First-principles data

r2SCAN with HSE06 band edges predicts that TiCu2Al on 3C-SiC(001) (remark: this method failed its lab check) has a φBn of 0.39 eV and a φBp of 1.83 eV.

r2SCAN+rVV10 with HSE06 band edges predicts that Mo2GaC(0001)/ScTaO4(110) (remark: this method failed a lab check: a barrier's change between two metals on one substrate) has a φBn of 1.79 eV and a φBp of 4.00 eV.

r2SCAN with HSE06 band edges predicts that Zn deposited on GaP(100) (remark: this method failed a lab check: a barrier's change between two contacts on one III–V crystal; this method failed a lab check: a barrier's change between two nitrides or other such compounds on Si or Ge) has a φBn of 1.32 eV and a φBp of 0.92 eV.

r2SCAN+rVV10 with HSE06 band edges predicts that C2/m Ni3Sn4(100) on Pnma Sr2Ge(001) (remark: this method failed a lab check: a barrier's change between two metals on one substrate) has a φBn of 0.47 eV and a φBp of 0.31 eV.

r2SCAN with hybrid band edges predicts that amorphous Ta0.6Ti0.4O2.3 in contact with ML MoTe2 (remark: a learned potential made the glass; this method failed its lab check) has an electron tunneling barrier of 0.236 eV and a hole tunneling barrier of 3.693 eV.

r2SCAN+rVV10 with HSE06 band edges gives ZrGe2(010)/Sb2Se3(100) (remark: this method failed a lab check: a barrier's change between two metals on one substrate) a φBn of 0.60 eV and a φBp of 0.74 eV.

r2SCAN+rVV10 with HSE06 band edges gives PtSe2(0001)/Cu2ZnGeS4(110) (remark: this method failed a lab check: a barrier's change between two metals on one substrate) a φBn of 0.75 eV and a φBp of 0.91 eV.

r2SCAN with HSE06 band edges predicts that ScPd3 deposited on β-Ga2O3(100) (remark: this method failed its lab check) has a φBn of 0.52 eV and a φBp of 3.67 eV.